At the rev-vdW-DF2 level, CuRhTe4 [P2/m, #10] shows a density of states within about 0.2 eV of the Fermi level of 0.310 states/eV per atom.

At the hybrid DFT (HSE06) level, cubic FeBaO3 ((111) biaxial strain, ε = +1.2%) shows a density of states within about 0.2 eV of the Fermi level of 0.094 states/eV per atom, a spin polarisation near the Fermi level of 99.98 %, a largest spin moment on one atom of 3.749 μB, an energy relative to the unstrained cell of 3.792 meV/atom and a mean in-plane stress, positive in tension of 4.048 GPa.

At the hybrid DFT (HSE06) level, GaNiFeMn [F-43m, #216] (P = 5 GPa) shows a density of states within about 0.2 eV of the Fermi level of 0.823 states/eV per atom and a spin polarisation near the Fermi level of -68.24 %.

According to DFT-PBEsol, Sn4AuIr [P4/mmm, #123] has a density of states within about 0.2 eV of the Fermi level of 0.378 states/eV per atom, a Drude plasma energy (mean over directions) of 5.085 eV, a Drude plasma energy (in the basal plane) of 4.854 eV, a Drude plasma energy (along c) of 5.518 eV, a resistivity times mean free path, ρλ (mean over directions) of 15.49 10⁻¹⁶ Ω m² and a resistivity times mean free path, ρλ (in the basal plane) of 16.80 10⁻¹⁶ Ω m².

At the WC level, γ-MoC [P-6m2] shows a density of states within about 0.2 eV of the Fermi level of 0.213 states/eV per atom and a mean Fermi velocity of 5.665 10⁵ m/s.

According to DFT (r2SCAN), Hf3C2N [I4/mmm] has a density of states within about 0.2 eV of the Fermi level of 0.178 states/eV per atom, a shear modulus (Hill average) of 209.2 GPa, a Young's modulus (Hill average) of 497.6 GPa, an elastic constant C11 of 537.4 GPa, an elastic constant C12 of 145.4 GPa and an elastic constant C13 of 117.8 GPa.

According to DFT (r2SCAN), KRhF6 [R-3] (at 15 GPa) has a density of states within about 0.2 eV of the Fermi level of 0.504 states/eV per atom, a spin polarisation near the Fermi level of -100 % and a largest spin moment on one atom of 1.060 μB.

According to hybrid DFT (HSE06), Al2Ru3W [P4/mmm, #123] (biaxially strained by +2% in the (100) plane, cell otherwise fixed) has a density of states within about 0.2 eV of the Fermi level of 0.289 states/eV per atom and a mean in-plane stress, positive in tension of 10.47 GPa.